[derived from perturbation theory for the dielectric response (r2SCAN)] PdPtSn2Se2 (P2_1, No. 4): ⟨Z*⟩(Pd) = -2.09 e, largest principal refractive index = 4.96